r²SCAN+rVV10 gives PtSeTe in P3m1, #156 a mass per unit volume of 9.830 g/cm³, a mean nearest-neighbour (NN) spacing of 2.606 angstrom, an a-axis length of 3.906 angstrom, a c-axis length of 5.135 angstrom and a mean bond length between the Pt site and its 6 nearest neighbours of 2.616 angstrom.

DFT (r2SCAN) predicts that CTi6 in Cmmm, #65 has a mass per unit volume of 4.557 g/cm³, a mean nearest-neighbour (NN) spacing of 2.196 angstrom, an a-axis length of 4.447 angstrom, a b-axis length of 8.360 angstrom, a c-axis length of 5.865 angstrom and a mean bond length between the C site and its 6 nearest neighbours of 2.103 angstrom.

DFT-PBEsol predicts that AgAuCa6Ga4 in I4/mmm, #139 has a mass per unit volume of 4.851 g/cm³, a mean nearest-neighbour (NN) spacing of 3.110 angstrom, an a-axis length of 5.104 angstrom, a c-axis length of 21.66 angstrom and a mean bond length between the Ga site and its 14 nearest neighbours of 3.332 angstrom.

DFT (r2SCAN) gives MgPbSSe in I41md, #109 a mass per unit volume of 5.913 g/cm³, a mean nearest-neighbour (NN) spacing of 2.658 angstrom, an a-axis length of 5.854 angstrom, a c-axis length of 11.23 angstrom and a mean bond length between the Pb site and its 6 nearest neighbours of 2.966 angstrom.

DFT (r2SCAN) gives Bi2InO8Tl in C2/m, #12 a mass per unit volume of 7.539 g/cm³, a mean nearest-neighbour (NN) spacing of 2.024 angstrom, an a-axis length of 9.108 angstrom, a b-axis length of 6.002 angstrom, a c-axis length of 6.974 angstrom and a conventional-cell β of 91.45 deg.

DFT (r2SCAN) gives Br2I4Na2Th in C2/m, #12 a mass per unit volume of 3.920 g/cm³, a mean nearest-neighbour (NN) spacing of 2.958 angstrom, an a-axis length of 13.39 angstrom, a b-axis length of 8.571 angstrom, a c-axis length of 7.724 angstrom and a conventional-cell β of 115.3 deg.

hybrid DFT (HSE06) gives Br4LiRu in I-4, #82 a mass per unit volume of 3.442 g/cm³, a mean nearest-neighbour (NN) spacing of 2.417 angstrom, an a-axis length of 5.867 angstrom, a c-axis length of 11.99 angstrom and a mean bond length between the Ru site and its 4 nearest neighbours of 2.389 angstrom.

DFT (r2SCAN) gives BiHf4Sb3Zn4 in I4mm, #107 a mass per unit volume of 10.05 g/cm³, a mean nearest-neighbour (NN) spacing of 2.791 angstrom, an a-axis length of 6.111 angstrom, a c-axis length of 13.72 angstrom, an average nearest-neighbor distance around Bi (CN = 9) of 3.036 angstrom and an average nearest-neighbor distance around Sb (CN = 9) of 3.006 angstrom.

DFT (r2SCAN) predicts that Hg2PbS4Zn in R3m, #160 has a mass per unit volume of 6.353 g/cm³, a mean nearest-neighbour (NN) spacing of 2.518 angstrom, an a-axis length of 4.096 angstrom, a c-axis length of 43.29 angstrom and a mean bond length between the Pb site and its 4 nearest neighbours of 2.836 angstrom.

DFT (r2SCAN) gives Hf5Co in P4/mmm a mass per unit volume of 13.23 g/cm³, a mean nearest-neighbour (NN) spacing of 2.923 angstrom, an a-axis length of 3.171 angstrom, a c-axis length of 11.87 angstrom and a mean first-shell distance at the Hf site of 3.094 angstrom.

DFT (r2SCAN) predicts that ScSbSe3 in P21/m has a mass per unit volume of 4.727 g/cm³, a mean nearest-neighbour (NN) spacing of 2.682 angstrom, an a-axis length of 6.685 angstrom, a b-axis length of 3.933 angstrom, a c-axis length of 11.25 angstrom and a conventional-cell β of 106.5 deg.

DFT (r2SCAN) predicts that ZnC4H4Se3S in P1, #1 has a mass per unit volume of 2.699 g/cm³, a mean nearest-neighbour (NN) spacing of 1.471 angstrom, an a-axis length of 5.971 angstrom, a b-axis length of 6.092 angstrom, a c-axis length of 7.677 angstrom and an average S nearest-neighbor distance of 1.672 angstrom.